Crystal; Symmetry; System; Functional; Substitution energy [eV]
orthorhombic MgW2O6; #31; Ca dopant on a Mg site (CaMg), 1 in 4; PBEsol; -1.8
hexagonal Ti2Sn; #194; Au dopant on a Sn site (AuSn), 1 in 12; PET-OMat-S (machine-learned potential); 0.1